LuBiS3 (Pnma) | DFT-HSE06 | volume 22.7 Å³ per atom
Zr2Ni3P3 (Pnma) | DFT-r2SCAN | volume 13.9 Å³ per atom